First-principles data

Crystal; Space group; System; Method; Remark; Result
Au1 C1 Ir1 Sr2; #123; -; MS0; -; DOS near EF (about ±0.4 eV) 0.341 states/eV per atom
RbNaZnS2; C2/c; Ag substituting for Zn, 1 in 6; DFT-HSE06; -; "theoretical widest band gap in the vicinity of the Fermi level 2.124 eV; theoretical gap between the highest occupied and lowest unoccupied levels 0.839 eV; net spin magnetization integrated over the cell 1 μB; maximum local spin moment 0.220 μB"
Ba2 Mg1 O3(001); #15; 6.2 Å thick film; WC; doubtful: it includes the strain energy of another functional's geometry; γ_surf 0.89 J/m²
Cs2NiPdC4N4Br2; I4/mmm; -; DFT-r2SCAN; -; "Voigt–Reuss–Hill shear modulus 11.88 GPa; Hill-averaged Young's modulus 31.87 GPa; c11 94.12 GPa; c12 69.42 GPa; c13 7.88 GPa; c33 28.78 GPa"
Al1 In1 Mg6 Sr1; #99; -; MS-B86bl; -; ΔEf -0.12 eV/atom
wolframite-type nickel molybdate; -; Nb-on-Ni substitution, site fraction 1/4; DFT-PBEsol; not the ground state; "net spin magnetization integrated over the cell 3.027 μB; maximum local spin moment 1.206 μB"
Hg1 Te4 Zn3(010); #8; 4.4 Å thick film; PBEsol+D3(BJ); -; ionization potential 5.37 eV
As1 S6 Sb3; -; Se-on-S substitution (site 4 of 6) in a sheet, site fraction 1/18; HISS; doubtful: it relaxed to a cell whose proportions differ from the given one's by over 8%; "theoretical widest band gap in the vicinity of the Fermi level 2.326 eV; theoretical gap between the highest occupied and lowest unoccupied levels 2.326 eV"
Sc8 Se1 Si4 Te3; #166; -; vdW-DF3-opt1; doubtful: it includes the strain energy of another functional's geometry; E_mix (ref. Sc₂SiTe and Sc₂SiSe, both R-3m) 12.58 meV atom⁻¹
YFePd6; P4/mmm; neutral Y vacancy, 32-atom cell, from the pure elements; PET-OMat-S (machine-learned potential); -; E_f 4.70 eV
Li1 Na3 O5 W1; #2; -; r2SCAN+D3(BJ); -; theoretical smallest valence-to-conduction band gap at the same k-point 3.976 eV
chalcopyrite CuBSe2; I-42d; -; DFT-HSE06; -; theoretical E_gap 2.41 eV
K1 Na1 Pd1 S2; #36; -; HISS; -; theoretical E_gap 2.79 eV
CdHg2Se3; Cmc21; -; DFT-HSE06; -; average volume per atom 29.3 A^3/atom
Cr1 Cu2 S8 Ti3; #166; N-on-S substitution (next to 1 Cu and 3 Ti), site fraction 1/16; DFT-r2SCAN; not the ground state; "DOS near EF (about ±0.4 eV) 0.276 states/eV per atom; maximum local spin moment 2.792 μB"
Co1 Pd2(100); #12; 14.5 Å thick film; DFT-r2SCAN; -; theoretical E_gap 0.00 eV